- 6-layer stack of H-MoTe2 in AbA BcB CaC AbA BcB CaC stacking, stacking written from the bottom layer up, anion sites capitalized: r2SCAN+rVV10 (remark: not checked against measurements) interlayer binding energy per unit area per interface 21.70 meV/Å^2, ΔV (top vacuum − bottom vacuum) -264.5 mV, out-of-plane 2D polarization (positive upward) -2.342 pC/m
- a bilayer of α-In2Se3 (fourfold side down) on α-In2Se3 (fourfold side up) sliding from AcBbA BcCaB to AcBbA CaAbC stacking, at +4% biaxial strain, sites lettered from the bottom, anions in capitals: optB86b-vdW (remark: not checked against measurements; sensitive to the choice of valence shells) interlayer E_bind 18.94 meV/Å^2, maximum shear stress along the interlayer sliding path 383 MPa
- bilayer of H-WSTe (S-W-Te from the bottom) on WSe2 sliding from AbA BcB to AbA CaC stacking, site letters run upward, cations lowercase and anions uppercase, layers constrained to equal in-plane lattice constants: LDA (remark: not checked against measurements; the LDA lacks long-range dispersion) interlayer binding energy (in AbA BcB stacking) 13.83 meV/Å²
- an antiparallel bilayer of HfSe2 on ZrSe2 sliding from AbC AcB to AbC BaC stacking, sites lettered from the bottom, anions in capitals, strained to a common lattice: LDA (remark: not checked against measurements; rough, as the gap is nearly or fully closed; the LDA lacks long-range dispersion) interlayer binding energy (in AbC AcB stacking) 12.22 meV/Å²
- a 4-layer stack of BN in Ab Bc Ca Ab stacking, sites lettered from the bottom, anions in capitals: r2SCAN+rVV10 (remark: not checked against measurements) interlayer binding energy per unit area per interface 21.23 meV/Å^2
- 5-layer-thick MoS2 film stacked AbA-BcB-AbA-BaB-AbA, stacking written from the bottom layer up, anion sites capitalized: r2SCAN+rVV10 (remark: not checked against measurements) interlayer binding energy per unit area per interface 22.24 meV/Å^2, ΔV (top vacuum − bottom vacuum) 0.9 mV, out-of-plane 2D polarization (positive upward) 0.008 pC/m
- AbA BaB AcA CaC stacking configuration of 4-layer WS2, stacking written from the bottom layer up, anion sites capitalized: LDA (remark: not checked against measurements; the LDA lacks long-range dispersion) interlayer binding energy per unit area per interface 12.49 meV/Å^2
- monolayer MoSe2 on a polar monolayer of α-In2Se3-type Ga2Se3, 2×2 on √3×√3 cells, rotated by 30°, the polar layer strained to fit, the polar layer's dipole towards MoSe2, which lies on its fourfold side: optB86b-vdW (remark: not checked against measurements) interlayer E_bind 18.25 meV/Å^2, perpendicular distance between facing atomic planes of neighbouring layers 3.470 Å, change in electrostatic potential from the vacuum below to the vacuum above 1.048 V
- 4L-WSe2 in the AbA/CaC/BcB/CbC configuration, stacking written from the bottom layer up, anion sites capitalized: LDA (remark: not checked against measurements; the LDA lacks long-range dispersion) interlayer binding energy per unit area per interface 12.78 meV/Å^2
- parallel two-layer stack of SnSe2 on HfSe2 during interlayer slip from the AbC AbC state to the AbC BcA state, site letters run upward, cations lowercase and anions uppercase, layers constrained to equal in-plane lattice constants: optB86b-vdW (remark: not checked against measurements; sensitive to the choice of valence shells) interlayer binding energy (in AbC AbC stacking) 21.50 meV/Å², sliding barrier (out of AbC AbC stacking) 26.04 meV per unit cell, sliding barrier per area (out of AbC AbC stacking) 2.108 meV/Å², sliding barrier (out of AbC BcA stacking) 6.47 meV per unit cell, peak interlayer shear stress (out of AbC AbC stacking) 401 MPa
- antiparallel bilayer of HfSe2 on GaSe sliding from AbbA BaC to AbbA CbA stacking, site letters run upward, cations lowercase and anions uppercase, layers constrained to equal in-plane lattice constants: optB86b-vdW (remark: not checked against measurements; sensitive to the choice of valence shells) interlayer binding energy (in AbbA CbA stacking) 20.76 meV/Å², sliding barrier (out of AbbA CbA stacking) 24.59 meV per unit cell, sliding barrier per area (out of AbbA CbA stacking) 2.017 meV/Å², sliding barrier (out of AbbA BaC stacking) 7.09 meV per unit cell, peak interlayer shear stress (out of AbbA CbA stacking) 411 MPa
- an antiparallel bilayer of PtS2 sliding from AbC AcB to AbC BaC stacking, at +2% biaxial strain, sites lettered from the bottom, anions in capitals: optB86b-vdW (remark: not checked against measurements; sensitive to the choice of valence shells) interlayer E_bind 23.92 meV/Å^2, barrier height along the sliding path 27.06 meV per unit cell, lateral sliding barrier divided by the in-plane cell area 2.392 meV/Å^2, maximum shear stress along the interlayer sliding path 581 MPa
- antiparallel PtSe2/HfSe2 heterobilayer (PtSe2 on top) sliding from AbC AcB to AbC BaC stacking, site letters run upward, cations lowercase and anions uppercase, layers constrained to equal in-plane lattice constants: optB86b-vdW (remark: not checked against measurements; sensitive to the choice of valence shells) interlayer binding energy (in AbC AcB stacking) 22.43 meV/Å², sliding barrier (out of AbC AcB stacking) 25.16 meV per unit cell, sliding barrier per area (out of AbC AcB stacking) 2.101 meV/Å², sliding barrier (out of AbC BaC stacking) 8.89 meV per unit cell, peak interlayer shear stress (out of AbC AcB stacking) 421 MPa
- stack of MoS2, WS2 and WS2 (bottom to top) in AbA BcB CaC stacking, site letters run upward, cations lowercase and anions uppercase, layers constrained to equal in-plane lattice constants: LDA (remark: not checked against measurements; the LDA lacks long-range dispersion) interlayer binding energy per unit area per interface 12.18 meV/Å^2
- bilayer of α-In2Se3-type Ga2S3 (fourfold side up) on α-In2Se3-type Ga2S3 (fourfold side down) sliding from AbBcA BaCcB to AbBcA CbAaC stacking, stacking written from the bottom layer up, anion sites capitalized: LDA (remark: not checked against measurements; the LDA lacks long-range dispersion) interlayer E_bind 9.22 meV/Å^2
- parallel bilayer of MoSi2N4 sliding from AbBcBbA BcCaCcB to AbBcBbA CaAbAaC stacking, stacking written from the bottom layer up, anion sites capitalized: optB86b-vdW (remark: not checked against measurements; sensitive to the choice of valence shells) interlayer E_bind 26.75 meV/Å^2, barrier height along the sliding path 11.58 meV per unit cell, lateral sliding barrier divided by the in-plane cell area 1.587 meV/Å^2, maximum shear stress along the interlayer sliding path 474 MPa